{"formula": "O diffusion along the Σ3 (111)[1-10] symmetric tilt grain boundary in fcc Ir", "xc": "DFT-r2SCAN", "remark": "this method missed its lab check", "energy of substitutional O relative to the lowest-energy O configuration there [eV]": 0.00, "excess energy of O on an interstitial site over the most favorable O configuration there [eV]": 0.36}
{"formula": "O diffusion along the Σ17 (410)[001] symmetric tilt grain boundary in fcc Cu", "xc": "DFT-PBEsol", "remark": "the same calculation in r2SCAN missed its lab check", "energy of substitutional O relative to the lowest-energy O configuration there [eV]": 0.35, "excess energy of O on an interstitial site over the most favorable O configuration there [eV]": 0.00}
{"formula": "O diffusion along the (20-21)[1-210] symmetric tilt grain boundary in hcp Ru", "xc": "DFT-r2SCAN", "remark": "this method missed its lab check", "energy of substitutional O relative to the lowest-energy O configuration there [eV]": 0.19, "excess energy of O on an interstitial site over the most favorable O configuration there [eV]": 0.00}